Computed values

compound	system	functional	remark	result
gaseous AlCl(OSiH3)	name: chloro(siloxo)aluminium	ωB97M-V//ωB97X-D3(BJ)	-	change in the cation's energy on relaxing from the neutral's geometry -1.15 eV; change in the anion's energy on relaxing from the neutral's geometry -0.56 eV
gaseous Ga(C5Me5)	name: (pentamethylcyclopentadienyl)gallium	ωB97M-V//ωB97X-D3(BJ)	a structure keeps a stray imaginary mode	change in the cation's energy on relaxing from the neutral's geometry -0.45 eV